Calculated properties

According to r2SCAN+rVV10, monoclinic HfO2 of space group P21/c doped with Al (3.12% of cation sites) and Y (3.12% of cation sites), compensated by vacancies on 1.56% of O sites (fully relaxed, single Hf30AlYO63 SQS) (remark: not checked against measurements) has an energy relative to the polar Pca21 phase of -43.3 meV per formula unit. At the HSE06 on r2SCAN+rVV10 geometries level, antipolar orthorhombic (Pbca) HfO2 with Ba on 3.12% of the cation sites and Ta on 6.25% of the cation sites (stress-free, one quasi-random Hf29Ta2BaO64 cell) (remark: not checked against measurements) shows an energy relative to the polar Pca21 phase of -13.3 meV per formula unit. According to r2SCAN+rVV10, Hf0.5Zr0.5O2, tetragonal, S.G. P42/nmc, cation sites 12.5% Al and 6.25% W (fully relaxed, single Hf13Zr13Al4W2O64 SQS) (remark: this method missed its lab check; the tetragonal cell is distorted, and is tetragonal only on average) has an energy relative to the polar Pca21 phase of -49.6 meV per formula unit. According to LDA, Sr-doped t-HfO2 (P42/nmc) with 3.12% cation substitution, 1.56% charge-compensating and 1.56% uncompensated O vacancies per O site (fully relaxed, single Hf31SrO62 SQS) (remark: the same calculation in r2SCAN+rVV10 missed its lab check; the tetragonal cell is distorted, and is tetragonal only on average) has an energy relative to the polar Pca21 phase of 36.4 meV per formula unit.